First-principles data

molybdenum disilicide (P4/mmm) | HSE06 | density of states within about 0.2 eV of the Fermi level: 0.517 states/eV per atom
AlNi2Mo (P4/mmm) | r2SCAN | density of states within about 0.2 eV of the Fermi level: 0.833 states/eV per atom | mean Fermi velocity: 3.556 10⁵ m/s | shear modulus (Hill average): 98.50 GPa | Young's modulus (Hill average): 256.2 GPa | elastic constant C11: 343.0 GPa | elastic constant C12: 127.1 GPa
Al2In3Sb3As2 (R3m), under 1.5 GPa pressure | r2SCAN+SOC | density of states within about 0.2 eV of the Fermi level: 0.015 states/eV per atom
Pd2Ta (Immm), ε_biax = -1.5% in the (100) plane | PBEsol | density of states within about 0.2 eV of the Fermi level: 0.574 states/eV per atom | mean Fermi velocity: 5.073 10⁵ m/s | energy relative to the unstrained cell: 7.282 meV/atom | mean in-plane stress, positive in tension: -4.940 GPa
antiperovskite InSc3N (Pm-3m), uniaxial [110] strain of -1.2% | HISS | density of states within about 0.2 eV of the Fermi level: 0.409 states/eV per atom | energy relative to the unstrained cell: 1.880 meV/atom | uniaxial stress, positive in tension: -2.894 GPa
Cu4PtAl (F-43m) | MS1 | density of states within about 0.2 eV of the Fermi level: 0.369 states/eV per atom
BiGaCdTe (R3m), fixed CdAlBiTe cell | HSE06 | density of states within about 0.2 eV of the Fermi level: 0.020 states/eV per atom
Z phase (CrTaN), ε_biax = -0.5% in the (100) plane | rev-vdW-DF2 | density of states within about 0.2 eV of the Fermi level: 0.357 states/eV per atom | energy relative to the unstrained cell: 1.014 meV/atom | mean in-plane stress, positive in tension: -2.750 GPa